Simulation summary

Task: estimate the the Wannier-Mott model (on r2SCAN's masses and permittivity) result for LaNb2VO6 (space group Amm2) (remark: by the Wannier-Mott model).
Answer: computed exciton binding energy included in the optical gap 0.11 eV

Q: What does r2SCAN+rVV10 give for Ca2NI (space group P63/mmc)?
A: The density ρ is 4.09 g cm⁻³, the decomposition energy ΔEd (compound minus competing phases) is -108 meV per atom and the cohesive energy of the solid is 4.10 eV atom⁻¹.

Task: estimate the HSE06 result for GaInS4Zn (space group R3m, No. 160).
Answer: computed minimum direct band gap 0.79 eV

Q: What does r2SCAN give for K4CoO2F3 (space group P4/nmm)?
A: The average volume per atom is 17 Å3/atom.

Task: estimate the HSE06 result for Cl9Lu2Na3 (space group P1, No. 1).
Answer: computed minimum direct band gap 6.80 eV

Q: What does r2SCAN+U give for AgHgO4V (space group Imma, No. 74)?
A: The computed minimum direct band gap is 1.48 eV.

Q: What does r2SCAN+D4 give for HgAu2O4 (space group I41/a)?
A: The net spin moment is 0.0 Bohr magnetons per atom.

Q: What does PBE give for C5Ti4Zr (space group I4/m, No. 87)?
A: The density ρ is 5.27 g cm⁻³, the decomposition energy ΔEd (compound minus competing phases) is 53 meV per atom, the cohesive energy of the solid is 7.45 eV atom⁻¹ and the DOS at the Fermi level is 0.15 per eV per atom.

Q: What does r2SCAN give for Ni2TiIn (space group Fm-3m)?
A: The average volume per atom is 14 Å3/atom.

Task: estimate the r2SCAN result for CeGaIn6 (space group Fm-3m, No. 225).
Answer: average volume per atom 26 Å3/atom

Task: estimate the r2SCAN result for Al2Cr3Fe3O12 (space group R3, No. 146).
Answer: computed minimum direct band gap 1.39 eV

Q: What does r2SCAN give for Ba2O6SrW (space group P21, No. 4)?
A: The density ρ is 6.53 g cm⁻³, the decomposition energy ΔEd (compound minus competing phases) is 86 meV per atom and the cohesive energy of the solid is 6.00 eV atom⁻¹.

Q: What does r2SCAN give for chalcopyrite ZnSiAs2 (space group I-42d)?
A: The net spin moment is 0.0 Bohr magnetons per atom.

Task: estimate the LDA result for CoPRu (space group Pnma, No. 62).
Answer: formation enthalpy -0.6 eV atom⁻¹

Q: What does r2SCAN give for B4NScY2 (space group P63/mmc, No. 194)?
A: The net spin moment is 0.0 Bohr magnetons per atom.

Task: estimate the r2SCAN result for Ni2Se3S (space group P2/m).
Answer: maximum local magnetic moment 1.26 μ_B and magnetisation μ0M 0.00 T